Simulation summary

DFT (PBEsol) run on In4NPSb2 (R3m) finished: volume = 26.9 Å³/atom
PBEsol+D3 run on ordered Ge0.5Si0.5O2 (Cmmm), [100] axis strained uniaxially by -1.2% finished: calculated smallest direct gap = 2.543 eV
rev-vdW-DF2 run on Co-Al-Fe compound Co4Al3Fe (P4/mmm), under biaxial strain of +1% in the (100) plane finished: density of states within about 0.2 eV of the Fermi level = 0.384 states/eV per atom, spin polarisation near the Fermi level = 46.94 %, largest spin moment on one atom = 2.781 μB
DFT (PBEsol) run on ZrMoCoSi2 (zirconium molybdenum cobalt silicide) (I-4m2), under biaxial strain of +0.5% in the (001) plane finished: lattice constant a = 3.763 Å, lattice constant c = 10.55 Å, density = 6.720 g/cm³, mean distance to the nearest neighbour = 2.460 Å, shortest distance from Zr to its first shell of neighbours = 2.900 Å, longest distance from Zr to its first shell of neighbours = 3.239 Å